Simulation summary

crystal; space group; case; measured; theory; remark; result
Co₂AlSi; #225; neutral Si antisite on the Co site (Si_Co), 32-atom cell, from the pure elements; -; DFT-HSE06; doubtful: it includes the strain energy of another functional's geometry; formation energy 2.95 eV
PbN₃Br; #62; (010)-oriented surface, 8.4 Å film; -; DFT-HSE06; -; surface formation energy 0.09 J/m2
L21 HfCu₂Al; -; substitutional Au on the Cu site (Au_Cu), 1 in 16; -; DFT-PBEsol; -; average DOS within approximately ±0.4 eV of the Fermi level 0.295 states/eV per atom
LaPd2Ga; P63/mmc; (10-10) surface, 3.8 Å film; -; DFT-PBEsol; -; average DOS within approximately ±0.2 eV of the Fermi level 0.781 states/eV per atom
Hf₄Ru₃Ir; #139; (100)-oriented surface, 11.4 Å film; -; optB88-vdW; doubtful: it includes the strain energy of another functional's geometry; surface formation energy 2.16 J/m2
InSnTe; -; substitutional Sb on the Sn site (Sb_Sn) in a sheet, 1 in 8; -; SG4; -; "calculated largest energy gap near the Fermi level 0.429 eV; calculated occupied-unoccupied gap 0.000 eV"
TaSn₂; #180; -; -; OFR2; -; average DOS within approximately ±0.2 eV of the Fermi level 0.496 states/eV per atom
fluorite-type PtAl2; Fm-3m; Fe substituting for Pt, 1 in 16; -; DFT-PBEsol; doubtful; net spin magnetic moment per cell 1.251 μ_B
HfTaB₄; #191; (11-20)-oriented surface, 4.7 Å film; -; DFT-HSE06; doubtful: it includes the strain energy of another functional's geometry; surface formation energy 3.33 J/m2
CaPb2Te3; P-3m1; -; -; DFT-PBEsol; -; "directionally averaged hole effective mass (harmonic mean) 0.179 mₑ; VRH shear modulus G 24.56 GPa; isotropic Young's modulus in the Voigt–Reuss–Hill (VRH) scheme 61.95 GPa; elastic constant C11 73.62 GPa; elastic constant C12 21.27 GPa"
Pt4AuCu; P4/mmm; (110) surface, 9.8 Å film; -; DFT-PBEsol; -; surface formation energy 2.03 J/m2
ScZrS; #129; -; -; DFT (LDA); -; average DOS within approximately ±0.4 eV of the Fermi level 0.851 states/eV per atom
Y2CoAl; P4/mmm; (110) surface, 9.6 Å film; -; DFT-PBEsol; -; net spin moment 0.03 μB/atom
Hf2Mn3Fe; R-3m; neutral Hf-on-Fe antisite, 24-atom cell; -; DFT-PBEsol; doubtful: the average over energy may be far from the value at the Fermi level itself, and can even change the other way; average DOS within approximately ±0.4 eV of the Fermi level 1.149 states/eV per atom
ordered InP₀.₂₅As₀.₂₅Sb₀.₅; #38; -; -; DFT-HSE06; -; calculated energy band gap 0.28 eV
TbRh3B; Pm-3m; neutral Tb vacancy, 35-atom cell, from the pure elements; -; DFT-PBEsol; -; formation energy 6.17 eV
SiSe₂; #14; substitutional Rh on the Si site (Rh_Si) (site 2 of 2), 1 in 8; undoped SiSe2 (phase not stated): band gap = 2.4 eV; r2SCAN+D3(BJ); -; "calculated largest energy gap near the Fermi level 0.698 eV; calculated occupied-unoccupied gap 0.000 eV"
Y3Cu; P4/mmm; (110) surface, 12.2 Å film; -; DFT-r2SCAN; -; "mean nearest-neighbor separation 3.006 Å; separation of the film's two opposite outermost atomic planes 9.755 Å; separation of the closest pair of atoms 2.836 Å"
ordered Hf₀.₅Zr₀.₅NbSi; #107; -; -; DFT-r2SCAN; -; "lattice constant a 3.820 Å; length of lattice vector c 14.73 Å"
Ta2Rh3; Fdd2; (010) surface, 13.1 Å film; -; DFT-r2SCAN; -; workfunction 4.46 eV
MnGa₅; #140; substitutional In on the Ga site (In_Ga) (9-fold site), 1 in 20; -; WC; doubtful: it includes the strain energy of another functional's geometry; substitution energy 0.32 eV
Zr5Mo; P4/mmm; (110) surface, 4.7 Å film; -; DFT-HSE06; -; workfunction 4.00 eV
H6AlO4I; C2/c; -; -; DFT-r2SCAN; -; "lattice constant a 9.580 Å; length of lattice vector c 5.192 Å"
Ta₅Pt; #65; (010)-oriented surface, 13.5 Å film; -; EAM (force field); -; surface formation energy 2.09 J/m2
Ta₂Ru; #123; (101)-oriented surface, 12.1 Å film; -; TASK; -; workfunction 3.66 eV
BaTa2As2O11; R-3m; Ge substituting for As, 12.5% Ge; -; DFT-r2SCAN; -; "calculated largest energy gap near the Fermi level 3.171 eV; calculated occupied-unoccupied gap 0.000 eV"
ThSe; -; (110) surface slab, about 10 Å thick, with La for the outermost Th; -; DFT-HSE06; -; workfunction 1.66 eV
delta-AuSn; -; -; -; v2-sregTM; -; average DOS within approximately ±0.4 eV of the Fermi level 0.331 states/eV per atom
SrMg2AuGa; I4mm; (100) surface, 8.9 Å film; -; DFT-r2SCAN; -; average DOS within approximately ±0.2 eV of the Fermi level 0.671 states/eV per atom
ordered Ga₀.₈Al₀.₂Sb; #82; (100)-oriented surface, 19.4 Å film; Ga0.8Al0.2Sb (alloy, F-43m): band gap = 0.94 eV (300 K, cast ingot, p-type 8.6e17 to 2.8e18 cm-3, optical); HISS; -; calculated Eg^dir 1.410 eV
FeCo₅; #123; -; -; DFT-PBEsol; -; "average DOS within approximately ±0.2 eV of the Fermi level 1.063 states/eV per atom; spin polarization around the Fermi energy -63.67 %; largest local magnetic moment (spin contribution) 2.459 μ_B"
Zr8N2O; C2/m; neutral Zr vacancy (3-fold site), 33-atom cell; -; BEEF-vdW; -; average DOS within approximately ±0.4 eV of the Fermi level 0.728 states/eV per atom